DFT results

compound, space group, theory, mean interatomic distance between titanium and its 4 nearest neighbouring atoms [Å], mean interatomic distance between zirconium and its 4 nearest neighbouring atoms [Å]
ZrTi3Ni4In2Sb2, C2, hybrid DFT (HSE06), 2.561, 2.612